First-principles data

Calculations on V_O in a-InGaZnO4 (cooling rate 270 K/ps) (averaged across samples, EF at the CBM, relative to half the O2 energy) with DD-PBE0 (remark: a learned potential made the glass; not checked against measurements) yield an E_form,min + E_mig (long-range), charge +2 of 4.46 eV.